anatase TiO2 with 2 Ga for Ti and 1 W for Ti in 8 formula units, lowest arrangement found, stress-free, space group Cm, the ideal anatase cell's axes a ≤ b
functional: PBEsol on r²SCAN+rVV10 geometries
remark: not checked against measurements
mean Born effective charge of Ti along a: 6.26 e
mean Born effective charge of Ti along b: 6.09 e
mean Born effective charge of Ti along c: 5.20 e
mean Born effective charge of Ga along a: 4.07 e
mean Born effective charge of Ga along b: 4.19 e
mean Born effective charge of Ga along c: 3.84 e